Calculated properties

crystal; system; functional; remark; electron affinity (from the bulk band edge, mean of both faces) [eV]
freestanding (001)-oriented nonpolar Pbcn Hf0.5Zr0.5O2 thin film with a thickness of 8 cation layers; indexed on a 5.0 × 5.7 × 5.2 Å cell, Hf and Zr in alternate planes, bare; one-shot HSE06 on r2SCAN+rVV10 orbitals and geometries; "not checked against measurements; the k-mesh can miss a band edge"; 1.93
unsupported (111) nanosheet comprising 5 cationic layers of c-ZrO2 (Fm-3m); at -3% biaxial strain, bare, held to its symmetry; one-shot HSE06 on r2SCAN+rVV10 orbitals and geometries; "not checked against measurements; keeps its phase only while its symmetry is held; the k-mesh can miss a band edge"; 3.00